{"formula": "Cu", "sg": "#225", "case": "1/2[1-10](111) slip", "xc": "r2SCAN meta-GGA", "remark": "not checked against measurements", "unstable stacking-fault energy, relaxed only along the normal [mJ/m²]": 566, "u_max/u_slip on the γ-line, with relaxation only perpendicular to the slip plane": 0.5, "peak restoring shear stress from the GSFE curve, normal-only relaxation [GPa]": 7.12}
{"formula": "Ti", "sg": "#194", "case": "1/3[-12-10](10-10) slip, biaxially stretched by 2% in the plane", "xc": "PBEsol on r²SCAN geometries", "remark": "not checked against measurements", "unstable SFE with both in-plane and out-of-plane relaxation [mJ/m²]": 347}
{"formula": "CdS", "sg": "P63mc", "case": "slip by 1/3[2-1-10] on (0001), in the shuffle set", "xc": "r2SCAN meta-GGA", "remark": "not checked against measurements", "unstable SFE with both in-plane and out-of-plane relaxation [mJ/m²]": 487, "u_max/u_slip on the γ-line, relaxed both normal to the plane and sideways": 0.5}
{"formula": "ZnO (zinc oxide)", "sg": "#186", "case": "1/3[-12-10](10-10) slip, cut at d = 1.89 Å, normal strain ε⊥ = +3% (tension positive), with the work term of the constant normal stress included", "xc": "PBEsol on r²SCAN geometries", "remark": "not checked against measurements", "unstable stacking-fault energy, relaxed only along the normal [mJ/m²]": 1078}
{"formula": "TaC (tantalum carbide)", "sg": "#225", "case": "1/2[1-10](110) slip, biaxially stretched by 2% in the plane", "xc": "r2SCAN meta-GGA", "remark": "not checked against measurements", "unstable stacking-fault energy, relaxed only along the normal [mJ/m²]": 1463, "u_max/u_slip on the γ-line, with relaxation only perpendicular to the slip plane": 0.42, "peak restoring shear stress from the GSFE curve, normal-only relaxation [GPa]": 23.57}
{"formula": "Ru", "sg": "P63/mmc", "case": "slip by 1/3[-12-10] on (10-10), under 2% compressive biaxial strain in the plane", "xc": "r2SCAN meta-GGA", "remark": "not checked against measurements", "unstable SFE with both in-plane and out-of-plane relaxation [mJ/m²]": 1059, "u_max/u_slip on the γ-line, relaxed both normal to the plane and sideways": 0.63}
{"formula": "GaP (gallium phosphide)", "sg": "#186", "case": "1/3[-1-123](11-22) slip, d = 1.23 Å between the atomic planes on either side of the cut", "xc": "r2SCAN meta-GGA", "remark": "not checked against measurements", "unstable SFE with both in-plane and out-of-plane relaxation [mJ/m²]": 1988, "u_max/u_slip on the γ-line, relaxed both normal to the plane and sideways": 0.75}
{"formula": "Ag", "sg": "Fm-3m", "case": "slip by 1/6[11-2] on (111), under 3% tensile strain along the plane's normal, counting the work against that constant stress", "xc": "PBEsol on r²SCAN geometries", "remark": "not checked against measurements", "unstable stacking-fault energy, relaxed only along the normal [mJ/m²]": 92.8, "GSFE at full slip (normal relaxation only) [mJ/m²]": 17.3}